Within DFT (LDA), In2SeS [R3m] is found to have a calculated smallest direct gap of 0.277 eV.
In2Al3As4Sb [R3m] (+0.8% uniaxial strain along [11-20]) was studied in DFT-PBE, where its calculated smallest direct gap equals 0.310 eV.
Within DFT-HSE06, MoSeTe [P-6m2] (+2.25% biaxial strain in the (0001) plane) is found to have a calculated smallest direct gap of 1.288 eV.
GaAlN2 [R3m] (-1.5% uniaxial strain along [11-20]) was studied in PBE0@PBE, where its calculated smallest direct gap equals 4.646 eV.
Within DFT (LDA), phenacite-type Ge3N4 (-2.25% uniaxial strain along [1-100], other dimensions held) is found to have a calculated smallest direct gap of 2.559 eV.
Pb2SnTiO6 [P4mm] was studied in TASK, where its calculated smallest direct gap equals 3.475 eV.
Within HSE06@PBE, NbW2ReS8 [Pmm2] (+1.6% uniaxial strain along [001], other dimensions held) is found to have a calculated smallest direct gap of 1.751 eV.
Ca2CdGeO5 [Pmm2] was studied in r²SCAN+rVV10, where its calculated smallest direct gap equals 2.159 eV.
Within DFT-HSE06, Sn3Si5 [Cmm2] (-1% uniaxial strain along [100]) is found to have a calculated smallest direct gap of 0.273 eV.
Al6P3As2Sb [C2] was studied in GLLB-SC, where its calculated smallest direct gap equals 2.007 eV.
Within HSE06@PBE, CsNaPb2Br6 [P4/mmm] is found to have a calculated smallest direct gap of 2.144 eV.
Within DFT-PBE, Li2Al2SiGe3O12 [P1] (-0.8% uniaxial strain along [100]) is found to have a calculated smallest direct gap of 3.761 eV.